Calculated properties

| Formula | Symmetry | Case | Functional | Remark | Result |
|---|---|---|---|---|---|
| orthorhombic Sb2Se3 | Pnma | +2% uniaxial strain along [001], other dimensions held | r2SCAN+D3(BJ) | - | elastic strain energy 1.327 meV atom⁻¹; stress along the uniaxial loading direction (positive for tension) 0.724 GPa |
| BiN2F5 | Immm | +3.6% shear strain between [010] and [100] | LDA | doubtful: it relaxed to a cell whose proportions differ from the given one's by over 8% | elastic strain energy 0.474 meV atom⁻¹; shearing stress 0.305 GPa |